dissociation step O$_2$(a) → 2 O(a) over Ru(0001) with a Cp ligand density of 1.3 nm⁻², slab cell with a surface area of 1.59 nm² by harmonic transition-state theory on optB88-vdW//rev-vdW-DF2 (remark: the same calculation in rev-vdW-DF2 missed its lab check on clean surfaces' barriers; an adsorbed state may be short-lived; it may split as it lands) => lg(k$_{fwd}$/s⁻¹) at 200 °C 13.0, lg(k$_{fwd}$/s⁻¹) at 300 °C 13.1, lg(k$_{fwd}$/s⁻¹) at 400 °C 13.1
the reaction Mo((CH3)3CN)2(N(CH3)2)2* → Mo((CH3)3CN)2(CH3NCH2)(N(CH3)2)* + H* on Mo(110) precovered with 3.4 N(CH3)2 per nm², 1.75 nm² cell by harmonic transition-state theory on r²SCAN+rVV10//rev-vdW-DF2 (remark: the same calculation in rev-vdW-DF2 missed its lab check on clean surfaces' barriers; the layer rearranges into a higher form than its reference, and a lower one may exist; may be too fast, as any rise to the separated fragments isn't counted) => lg(k$_{fwd}$/s⁻¹) at 200 °C 0.9, lg(k$_{fwd}$/s⁻¹) at 300 °C 1.6, lg(k$_{fwd}$/s⁻¹) at 400 °C 2.1, log₁₀ of the reaction probability per gas-surface collision at 300 °C, without blocking by the layer -11.9
loss of one I atom from adsorbed SiI$_3$OH to the surface, forming SiI$_2$OH* and I*, on Si-terminated MoSi$_2$(112) in the tetragonal phase by harmonic transition-state theory on rev-vdW-DF2 (remark: this method missed its lab check on barriers) => lg(k$_{fwd}$/s⁻¹) at 200 °C 10.1, lg(k$_{fwd}$/s⁻¹) at 300 °C 10.6, lg(k$_{fwd}$/s⁻¹) at 400 °C 11.0, log10 of the backward rate constant in site⁻¹ s⁻¹ at 300 °C and unit coverages -3.5, log10 of the fraction of gas-phase collisions with the surface that lead to reaction at 300 °C -0.7
conversion of adsorbed cyclo[C(CC)CCHCHCH] to adsorbed CCHCHCHCCC on CoAl(110) terminated by both Al and Co by harmonic transition-state theory on optB88-vdW//rev-vdW-DF2 (remark: the same calculation in rev-vdW-DF2 missed its lab check on barriers) => lg(k$_{fwd}$/s⁻¹) at 200 °C 5.0, lg(k$_{fwd}$/s⁻¹) at 300 °C 6.6, lg(k$_{fwd}$/s⁻¹) at 400 °C 7.6, common logarithm of the rate constant of the back reaction in s⁻¹ at 300 °C 8.0
Mo(NH2)(CO)2* → Mo(CO)2* + NH2* on the Mo/N-terminated β-Mo2N(001) surface by harmonic transition-state theory on r²SCAN+rVV10//rev-vdW-DF2 (remark: the same calculation in rev-vdW-DF2 missed its lab check on barriers; the surface itself rearranges) => lg(k$_{fwd}$/s⁻¹) at 200 °C -3.3, lg(k$_{fwd}$/s⁻¹) at 300 °C -0.5, lg(k$_{fwd}$/s⁻¹) at 400 °C 1.4, log10 of the backward rate constant in site⁻¹ s⁻¹ at 300 °C and unit coverages 3.1
reaction Rh(acac)3* → Rh(CH3C(O)CHC(CH2)O)(acac)2* + H* on Rh(111) precovered with 2.5 CH3 per nm², 1.57 nm² cell, acac: acetylacetonate by harmonic transition-state theory on r²SCAN+rVV10//rev-vdW-DF2 (remark: the same calculation in rev-vdW-DF2 missed its lab check on clean surfaces' barriers; the search may have missed a lower arrangement of the layer; the slab's lower magnetic state isn't used; may be too fast, as any rise to the separated fragments isn't counted) => lg(k$_{fwd}$/s⁻¹) at 200 °C 10.6, lg(k$_{fwd}$/s⁻¹) at 300 °C 11.1, lg(k$_{fwd}$/s⁻¹) at 400 °C 11.5
H loss from cyclo[CH(O)CHCHCHCHCH]* to the surface, giving cyclo[CCHCH(O)CHCHCH]* + H*, on Ir(111) by harmonic transition-state theory on rev-vdW-DF2 (remark: this method missed its lab check on barriers) => lg(k$_{fwd}$/s⁻¹) at 200 °C 4.2, lg(k$_{fwd}$/s⁻¹) at 300 °C 5.9, lg(k$_{fwd}$/s⁻¹) at 400 °C 7.0, log10 of the backward rate constant in site⁻¹ s⁻¹ at 300 °C and unit coverages 9.0
SiHCH$_3$* → CH$_3$* + SiH* on the Si-terminated C49-TiSi$_2$(021) surface (a < c < b) by harmonic transition-state theory on RPBE//rev-vdW-DF2 => lg(k$_{fwd}$/s⁻¹) at 200 °C -0.2, lg(k$_{fwd}$/s⁻¹) at 300 °C 2.1, lg(k$_{fwd}$/s⁻¹) at 400 °C 3.6, log10 of the backward rate constant in site⁻¹ s⁻¹ at 300 °C and unit coverages -0.5
Ni(tmeda)Cl2* + AlCl2* → Ni(tmeda)Cl* + AlCl3* on the Al/Ni-terminated NiAl(110) surface, tmeda: tetramethylethylenediamine by harmonic transition-state theory on r²SCAN+rVV10//rev-vdW-DF2 (remark: the same calculation in rev-vdW-DF2 missed its lab check on barriers; the saddle is only one stage's, and another may be higher; a lower minimum lies just before the saddle; DFT didn't follow the whole path) => log10(k$_f$/s⁻¹) at 200 °C, per site at unit coverages 7.7, log10(k$_f$/s⁻¹) at 300 °C, per site at unit coverages 8.5, log10(k$_f$/s⁻¹) at 400 °C, per site at unit coverages 9.0